Computed values

r2SCAN predicts that molybdenum disilicide [I4/mmm] (C11b structure, uniaxial compression along [001], all other stress components relaxed) (remark: past the first instability in r2SCAN) has a bond distance r_Mo–Si (bond stretched most by the load, compressive strain 30%) of 2.674 Å.